{"formula": "monoclinic Al2AsGa2P3", "sg": "#6", "case": "-1.6% uniaxial strain along [100]", "xc": "GFN1-xTB (tight binding)", "E_strain [meV/atom]": 2.237, "uniaxial stress σ (positive in tension) [GPa]": -2.048}
{"formula": "tetragonal CaFeMnP2", "sg": "#119", "case": "+1% biaxial strain in the (001) plane", "xc": "DFT-r2SCAN", "electronic DOS in a window of about ±0.2 eV centered on the Fermi energy [states/eV per atom]": 0.780}
{"formula": "tetragonal Cs5FeNi2O6", "sg": "#122", "xc": "PBE+U", "atomic volume [Å³/atom]": 22.6}
{"formula": "tetragonal PtRh", "sg": "#123", "case": "+0.8% biaxial strain in the (110) plane", "xc": "PW91", "electronic DOS in a window of about ±0.2 eV centered on the Fermi energy [states/eV per atom]": 1.748}